Calculated properties

- H3BOF4 in No. 2, under 6 GPa: rVV10 lowest ω_opt(Γ) (< 0 if imaginary) 105.9 cm^-1
- GeTiS2Se2 in No. 156: rVV10 lowest ω_opt(Γ) (< 0 if imaginary) 14.77 cm^-1
- CaPd2Sn intermetallic in No. 166: hybrid DFT (HSE06) lowest ω_opt(Γ) (< 0 if imaginary) 81.98 cm^-1
- BeSn4SSe4 in No. 160, lattice fixed to that of BeZn4SSe4: PET-OMat-S (machine-learned potential) lowest ω_opt(Γ) (< 0 if imaginary) -65.45 cm^-1
- Ca4Ag3AuSb4 in Imm2: DFT (r2SCAN) lowest ω_opt(Γ) (< 0 if imaginary) -42.88 cm^-1
- palladium zinc oxide Pd3ZnO6 in No. 65: PET-OMat-S (machine-learned potential) lowest ω_opt(Γ) (< 0 if imaginary) 93.81 cm^-1, κl,avg (300 K) 15.07 W/(m K), mean κ_lat of the monoisotopic crystal at T = 300 K 15.55 W/(m K)
- Hg6ZnS2Se5 in No. 160, shear strain of +2.25% between the [0001] and [1-100] directions: DFT (r2SCAN) lowest ω_opt(Γ) (< 0 if imaginary) 13.00 cm^-1
- Zr4N3 in I4/mmm: DFT (PBEsol) lowest ω_opt(Γ) (< 0 if imaginary) 179.3 cm^-1, phonon contribution to the basal-plane electrical resistivity at 300 K 33.47 uOhm cm, phonon-limited electrical resistivity ρc at 300 K 31.02 uOhm cm, electron-phonon interaction constant lambda 0.541, electron mean free path λ (300 K) 5.112 nm